DFT results

Task: estimate the HSE result for CdO (#216).
Answer: calculated smallest direct gap 0.99 eV
In the lab, CdO (Fm-3m) shows a smallest direct gap of 2.22 eV (polycrystal, optical, degenerate n-type, annealed at 800 C, Burstein-shifted, photocurrent spectroscopy).

Q: What does r2SCAN+rVV10 give for GeSbBr8 (P-1)?
A: The calculated density is 4.04 g/cc, the energy relative to competing phases is 14 meV/atom and the atomization energy per atom is 2.46 eV per atom.

Task: estimate the r2SCAN+DMFT at 600 K with a fixed double counting, paramagnetic result for Mn3Co6Ge2P (P-3m1) (double counting: fixed, kelvin: 600).
Answer: paramagnetic DMFT band gap 0.0 eV, largest long-time local moment (z component, paramagnetic DMFT) 3.34 μB and largest unscreened (instantaneous) local moment along one axis within DMFT 3.54 μB

Task: estimate the rev-vdW-DF2 result for Ge2SeS (Pmc21).
Answer: calculated density 4.78 g/cc and energy relative to competing phases 9 meV/atom

Q: What does r²SCAN give for GaO2Sc (#166)?
A: The shear modulus μ is 75 GPa and the E-modulus is 188 GPa.

Q: What does r2SCAN+U give for YNiCoO4 (Pnma)?
A: The volume is 10.0 A^3/atom.

Task: estimate the r2SCAN+U result for CuLuO3 (#14).
Answer: magnetic moment 0.00 μ_B/atom

Q: What does r2SCAN+U give for Mo3O5 (#15)?
A: The volume is 11.8 A^3/atom.